DFT results

crystal  space group  system  functional  ionization energy [eV]
phosphonium bromide  P4/nmm  2D sheet, 3-layer stack  r2SCAN+D3(BJ)  7.41